MoCl₃ (molybdenum chloride) (space group R3̄c)
functional: LDA
largest single-site spin moment (m_max): 1.581 μB

PdFeOTe (space group P4/nmm)
functional: N12-SX
largest single-site spin moment (m_max): 3.355 μB

Mn₂FeC₆As₆ (space group P3̄1m)
functional: mBEEF
largest single-site spin moment (m_max): 4.231 μB

MnHfO3 (space group R-3)
functional: r2SCAN
largest single-site spin moment (m_max): 4.353 μB

Tl₂MnSnSe₄ (thallium manganese tin selenide) (space group I4̄2m), at the lattice parameters of Tl₂MnSnTe₄
functional: r²SCAN+rVV10
remark: doubtful: the result may have an error that comes from the set-up or the analysis
largest single-site spin moment (m_max): 4.536 μB

Cs₂V₂Br₅Cl (space group Amm2)
functional: LDA
remark: not the ground state
largest single-site spin moment (m_max): 2.874 μB

CsTbS2 (space group P63/mmc)
functional: r2SCAN
largest single-site spin moment (m_max): 5.944 μB

Rb₄RuO₄ (rubidium ruthenium oxide) (space group C2/m), shear strain of +2.25% between the [100] and [010] directions
functional: PBEsol
largest single-site spin moment (m_max): 1.028 μB
ΔE vs. the undeformed cell: 0.253 meV per atom
shear component of the stress tensor: 0.173 GPa